Simulation summary

- CoSi<sub>2</sub> (Fm-3m), freestanding 1.13-nm-thick (110)-oriented thin film, 6-atomic-layer slab, ordered N adsorption on the top side at a coverage of 5 × 10¹⁴ atoms/cm²: RPBE on rescaled r2SCAN geometries (remark: not checked against measurements) [E(slab + n N) − E(slab) − (n/2) E(N<sub>2</sub>)]/n without ZPE 0.32 eV
- TaP (I4<sub>1</sub>md), freestanding 0.57-nm-thick (001)-oriented thin film, non-symmetric slab, 4 layers of atoms, tantalum-terminated upper face decorated with ordered nitrogen adatoms at an areal density of 9 nm⁻²: PBEsol on rescaled r2SCAN geometries (remark: not checked against measurements) [E(slab + n N) − E(slab) − (n/2) E(N<sub>2</sub>)]/n without ZPE -1.21 eV